First-principles data

triclinic Zr7C2N5 (P-1), O-on-N substitution (O_{N}) (site 1 of 3), 1 out of 10
functional: HSE
ΔE_sub: -1.56 eV

monoclinic Pb2SnS2Se (Pm), P-on-S substitution (P_{S}) (site 4 of 4), 1 out of 8
functional: MACE-MPA-0 (machine-learned potential)
ΔE_sub: 1.47 eV

tetragonal Ti5Ir3 (P4/mmm), Mo-on-Ti substitution (Mo_{Ti}) (site 3 of 3), 1 out of 20
functional: revTPSS
remark: doubtful: it includes the strain energy of another functional's geometry
ΔE_sub: 1.15 eV

ordered As2S1.5Te1.5, P-on-Te substitution (P_{Te}) (6-fold site) in a sheet, 1 out of 6
functional: GGA-PBEsol
ΔE_sub: 0.59 eV

Cs2CaCd2O4 (C2/m), As substituting for O (6-fold site), 1 in 12
functional: SevenNet-l3i5 (machine-learned potential)
ΔE_sub: 3.58 eV

TaNO (C2/m), Ge substituting for Ta (next to 3 N and 3 O), 1 in 12
functional: SevenNet-l3i5 (machine-learned potential)
ΔE_sub: 4.40 eV

trigonal Pt4SSe5Te2 (P3m1), I-on-Te substitution (I_{Te}) (site 1 of 2), 1 out of 6
functional: r2SCAN+rVV10
ΔE_sub: 0.55 eV

CuAl2-type FeGe2, Pd-on-Ge substitution (Pd_{Ge}), 1 out of 16
functional: HSE
remark: doubtful
ΔE_sub: -0.41 eV

monoclinic La3NTe3 (C2/m), C-on-N substitution (C_{N}), 1 out of 4
functional: HSE
remark: doubtful: it includes the strain energy of another functional's geometry
ΔE_sub: 3.89 eV

D03 Fe3Ga, Au-on-Fe substitution (Au_{Fe}) (next to 4 Fe and 4 Ga), 1 out of 24
functional: rVV10
remark: doubtful: it includes the strain energy of another functional's geometry
ΔE_sub: 0.65 eV

Sc3Te4 (Pbam), I substituting for Te (4-fold site), 1 in 16
functional: LDA
remark: doubtful: it includes the strain energy of another functional's geometry
ΔE_sub: -0.27 eV

hcp Ru, Fe at a substitutional site (Fe_{Ru}), 1 out of 36
functional: HSE
ΔE_sub: 0.33 eV

hexagonal SrNi2Ge (P63/mmc), Ag-on-Ni substitution (Ag_{Ni}), 1 out of 16
functional: TM
remark: doubtful: it includes the strain energy of another functional's geometry
ΔE_sub: 0.71 eV

tetragonal SrTiO3, S-on-O substitution (S_{O}) (6-fold site), 1 out of 24
functional: vdW-DF-cx
remark: doubtful: it includes the strain energy of another functional's geometry
ΔE_sub: 4.40 eV

orthorhombic ordered ZnS0.625Se0.375 (Pmm2), As-on-Se substitution (As_{Se}) (site 2 of 2), 1 out of 6
functional: HSE
remark: doubtful: it includes the strain energy of another functional's geometry
ΔE_sub: 2.45 eV

tetragonal BSi2P (I-42d), Ga-on-B substitution (Ga_{B}), 1 out of 10
functional: r²SCAN
ΔE_sub: 1.32 eV